Q: What does r2SCAN ΔSCF on r2SCAN+rVV10 geometries give for a surface Hf atom (bonded to 6 O, and to N of the adsorbate; 1.8 Å below the adsorbate-free surface's top heavy atom) beside the adsorbed product of the step O-Hf(C5H5)(NMe2)2* + H2O → O-Hf(C5H5)(NMe2)(OH)* + HNMe2 (earlier: HfCp(NMe2)3 binds at O-H and loses NMe2 as HNMe2) on hydroxylated (-111) face of monoclinic-phase HfO2 bearing 2.3 terminal and 2.3 bridging OH groups per square nanometer (areal coverage of 0.76 per square nanometer) (remark: its lab check passed, but had no case like this; its calibration, in a metal, may not carry over; the product may have lower forms; less sure for a transition metal in a compound)?
A: The hafnium 4f7/2 ionisation energy referred to the adsorbate-free surface's vacuum level after calibration against a single measured line is 21.36 eV.